{"formula": "K2NaLiSSe", "sg": "Pmm2", "case": "-0.5% biaxial strain parallel to (100)", "xc": "PET-MAD-S 1.6+D3(BJ) (machine-learned potential)", "energy relative to the unstrained cell [meV/atom]": 0.227, "mean in-plane stress, positive in tension [GPa]": -0.300}
{"formula": "In2AlGaP3As", "sg": "Cm", "case": "+0.5% biaxial strain parallel to (010)", "xc": "DFT-r2SCAN", "energy relative to the unstrained cell [meV/atom]": 0.565, "mean in-plane stress, positive in tension [GPa]": 0.765}
{"formula": "In7PAs6", "sg": "R3m", "case": "+1% strain applied along the [11-20] axis", "xc": "SevenNet-0+D3(BJ) (machine-learned potential)", "energy relative to the unstrained cell [meV/atom]": 0.464, "uniaxial stress, positive in tension [GPa]": 0.524}
{"formula": "Y5InN6", "sg": "P2/m", "case": "+1.6% biaxial strain parallel to (010)", "xc": "DFT-r2SCAN", "energy relative to the unstrained cell [meV/atom]": 8.130, "mean in-plane stress, positive in tension [GPa]": 5.545}
{"formula": "Hf2S", "sg": "P6_3/mmc", "case": "+2.4% biaxial strain parallel to (10-10)", "xc": "DFT-r2SCAN", "energy relative to the unstrained cell [meV/atom]": 17.91, "mean in-plane stress, positive in tension [GPa]": 5.861}
{"formula": "Ag3AlGa2O6", "sg": "C2/m", "case": "+2% strain applied along the [001] axis", "xc": "CHGNet 0.3.0 (machine-learned potential)", "energy relative to the unstrained cell [meV/atom]": 1.936, "uniaxial stress, positive in tension [GPa]": 2.536}
{"formula": "MgTiRuIr", "sg": "F-43m", "case": "-2% biaxial strain parallel to (111)", "xc": "PET-MAD-S 1.6 (machine-learned potential)", "energy relative to the unstrained cell [meV/atom]": 11.25, "mean in-plane stress, positive in tension [GPa]": -6.354}
{"formula": "Sr2ZnTe2F2", "sg": "P-4m2", "case": "+3.6% biaxial strain parallel to (100)", "xc": "SevenNet-0+D3(BJ) (machine-learned potential)", "energy relative to the unstrained cell [meV/atom]": 13.30, "mean in-plane stress, positive in tension [GPa]": 2.511}
{"formula": "Mg4SSe3", "sg": "Pm-3m", "case": "uniaxial [110] strain of +1.6%, laterally clamped", "xc": "BLYP", "energy relative to the unstrained cell [meV/atom]": 1.979, "uniaxial stress, positive in tension [GPa]": 1.822}
{"formula": "ScIn2AlN4", "sg": "Cmmm", "case": "-3% strain applied along the [001] axis", "xc": "DFT-PBEsol", "energy relative to the unstrained cell [meV/atom]": 11.16, "uniaxial stress, positive in tension [GPa]": -10.78}
{"formula": "Ge3Si7", "sg": "R3m", "case": "+1.5% biaxial strain in the (0001) plane, other dimensions held", "xc": "DFT-r2SCAN", "energy relative to the unstrained cell [meV/atom]": 6.568, "mean in-plane stress, positive in tension [GPa]": 3.252}
{"formula": "Lu2C3N6", "sg": "R32", "case": "+2.25% biaxial strain in the (10-10) plane", "xc": "PET-MAD-S 1.6 (machine-learned potential)", "energy relative to the unstrained cell [meV/atom]": 7.219, "mean in-plane stress, positive in tension [GPa]": 3.458}
{"formula": "Ga3AlP4", "sg": "P-4m2", "case": "-0.75% biaxial strain parallel to (001)", "xc": "DFT-PBEsol", "energy relative to the unstrained cell [meV/atom]": 1.128, "mean in-plane stress, positive in tension [GPa]": -1.054}
{"formula": "Ag2Ga2S3Te", "sg": "C2", "case": "+0.75% biaxial strain in the (010) plane", "xc": "AM05", "energy relative to the unstrained cell [meV/atom]": 0.465, "mean in-plane stress, positive in tension [GPa]": 0.478}
{"formula": "MgCd3S4", "sg": "P3m1", "case": "-1.5% strain applied along the [0001] axis", "xc": "DFT-r2SCAN", "energy relative to the unstrained cell [meV/atom]": 1.099, "uniaxial stress, positive in tension [GPa]": -0.933}
{"formula": "stibnite (Sb2S3)", "case": "+1% strain applied along the [001] axis", "xc": "rVV10", "energy relative to the unstrained cell [meV/atom]": 0.286, "uniaxial stress, positive in tension [GPa]": 0.359}